DFT results

Formula	System	Functional	Remark	log10 of the desorption rate constant in s⁻¹ at 200 °C	log10 of the desorption rate constant in s⁻¹ at 300 °C	log10 of the desorption rate constant in s⁻¹ at 400 °C
H2 adsorbed on Al/Ru-terminated RuAl(110)	-	detailed balance with unit sticking on rev-vdW-DF2	this method missed its lab check on binding energies	6.4	7.8	8.7
CH3N(CH3)CH2CH2NCH2 surface species on a Ni2Al3(10-11) slab with aluminum termination	-	detailed balance with unit sticking on optB88-vdW//rev-vdW-DF2	the same calculation in rev-vdW-DF2 missed its lab check on binding energies	-13.6	-7.7	-3.6
AlCl3 adsorbed on Rh(100)	-	detailed balance with unit sticking on optB88-vdW//rev-vdW-DF2	the same calculation in rev-vdW-DF2 missed its lab check on binding energies	-8.4	-4.2	-1.2
AlH2(Me-amd) adsorbed on Al/Cu-terminated θ-CuAl2(101)	Me-amd: N,N'-dimethylacetamidinate	detailed balance with unit sticking on rev-vdW-DF2	this method missed its lab check on binding energies	3.5	6.3	8.3
BH2OC(CF3)(CHC(CF3)(O)) adsorbed on Ir(111)	-	detailed balance with unit sticking on optB88-vdW//rev-vdW-DF2	the same calculation in rev-vdW-DF2 missed its lab check on binding energies; a bond is so stretched that an adsorbate may be little more than its pieces; a lower, chelated state may have been missed; some starts fell apart, so it may be short-lived	-4.4	-0.3	2.5
Al(hfac)I2 adsorbed on Al/Cu-terminated η2-CuAl(001) (axes b < c < a)	hfac: hexafluoroacetylacetonate	detailed balance with unit sticking on rev-vdW-DF2	this method missed its lab check on binding energies	-11.8	-6.4	-2.6
CH3F surface species on a Mo5Si3(110) slab with silicon termination	-	detailed balance with unit sticking on optB88-vdW//rev-vdW-DF2	the same calculation in rev-vdW-DF2 missed its lab check on binding energies	11.7	11.9	12.1
CH2NH surface species on a NiAl(100) slab with aluminum termination	-	detailed balance with unit sticking on rev-vdW-DF2	this method missed its lab check on binding energies	-11.7	-6.5	-3.0